DFT results

one Ta atom on free-standing pristine monolayer 1H-WSe2, at 2% biaxial tension, where it lands, in a periodic sheet of 81 atoms / r2SCAN+rVV10 / E_HOMO − E_vac (atom side): -4.37 eV / E_LUMO − E_vac (atom side): -3.96 eV
Ca adatom on free-standing O-doped 1H-MoSe2 monolayer (one upper-face Se replaced by O), binding site reached from above, in-plane periodic sheet, 81 atoms per cell excluding the adatom / HSE06+rVV10 on r2SCAN+rVV10 geometries / E_HOMO − E_vac (atom side): -3.74 eV / E_LUMO − E_vac (atom side): -3.33 eV
Sr adatom on a free-standing 1T-PtS2 monolayer with a nearest-neighbour S divacancy across the layer, one vacancy in the top and one in the bottom face, adsorption geometry, 46-atom sheet under periodic boundary conditions / HSE06+rVV10 on r2SCAN+rVV10 geometries / E_HOMO − E_vac (atom side): -5.13 eV / E_LUMO − E_vac (atom side): -4.17 eV
one V atom on a substrate-free 1T-PtS2 single layer with an isolated S vacancy in the upper atomic plane of S, binding site reached from above, in-plane periodic sheet, 47 atoms per cell excluding the adatom / r2SCAN+rVV10 / E_HOMO − E_vac (atom side): -6.16 eV / E_LUMO − E_vac (atom side): -4.85 eV
single Cr atom on free-standing 1L 1H-MoS2 with one S vacancy in the upper face at ε = +6% (biaxial tension), binding site reached from above, in-plane periodic sheet, 80 atoms per cell excluding the adatom / r2SCAN+rVV10 / E_HOMO − E_vac (atom side): -5.61 eV / E_LUMO − E_vac (atom side): -5.44 eV
Nb adatom on a free-standing 1T-ZrS2 monolayer with a nearest-neighbour S divacancy across the layer, one vacancy in the top and one in the bottom face, adsorption geometry, 46-atom sheet under periodic boundary conditions / r2SCAN+rVV10 / E_HOMO − E_vac (atom side): -5.22 eV / E_LUMO − E_vac (atom side): -5.08 eV
Bi adatom on free-standing O-doped 1H-WS2 monolayer (one upper-face S replaced by O), binding site reached from above, in-plane periodic sheet, 81 atoms per cell excluding the adatom / r2SCAN+rVV10 / E_HOMO − E_vac (atom side): -5.25 eV / E_LUMO − E_vac (atom side): -4.02 eV
Pb single atom + V_S(top) in free-standing 1T-SnS2 monolayer, binding site reached from above, in-plane periodic sheet, 47 atoms per cell excluding the adatom / HSE06+rVV10 on r2SCAN+rVV10 geometries / E_HOMO − E_vac (atom side): -5.93 eV / E_LUMO − E_vac (atom side): -4.64 eV
single Mn atom on free-standing ML 1H-MoSe2 with a pair of nearest-neighbour vacant Se columns, adsorption geometry, 77-atom sheet under periodic boundary conditions / HSE06+rVV10 on r2SCAN+rVV10 geometries / E_HOMO − E_vac (atom side): -5.49 eV / E_LUMO − E_vac (atom side): -4.71 eV
Re single atom + V_S(top) in free-standing 1T-SnS2 monolayer, binding site reached from above, in-plane periodic sheet, 47 atoms per cell excluding the adatom / r2SCAN+rVV10 / E_HOMO − E_vac (atom side): -6.18 eV / E_LUMO − E_vac (atom side): -5.44 eV
Zr adatom on free-standing O-doped 1H-MoTe2 monolayer (one upper-face Te replaced by O), binding site reached from above, in-plane periodic sheet, 63 atoms per cell excluding the adatom / HSE06+rVV10 on r2SCAN+rVV10 geometries (remark: the spin state depends on the k-mesh) / E_HOMO − E_vac (atom side): -4.68 eV / E_LUMO − E_vac (atom side): -3.83 eV
one Sr atom on a free-standing trigonal-prismatic (1H) WS2 monolayer missing two adjacent S atoms from its upper face, binding site reached from above, in-plane periodic sheet, 79 atoms per cell excluding the adatom / HSE06+rVV10 on r2SCAN+rVV10 geometries / E_HOMO − E_vac (atom side): -4.59 eV / E_LUMO − E_vac (atom side): -3.60 eV
one Cs adatom on free-standing monolayer h-BN with a Stone-Wales defect, binding site reached from above, in-plane periodic sheet, 72 atoms per cell excluding the adatom / r2SCAN+rVV10 (remark: the atom heals the defect) / E_HOMO − E_vac (atom side): -2.33 eV / E_LUMO − E_vac (atom side): -1.59 eV